First-principles data

Ti at the Σ11 STGB (boundary plane (113), tilt axis [1-10]) in fcc Cu, substitutional (Cu replaced), solute loading 3.14 atoms per nm² by r²SCAN + Landauer transport (remark: this method missed its lab check on pure metals' clean boundaries; may not be converged) -> increase in resistance-area product over the clean boundary 0.612 fΩ m², RA product 0.677 fΩ m², average reflection probability R 43.4 %, area-normalised Landauer conductance, G/A 0.6413 ×10¹⁵ S/m²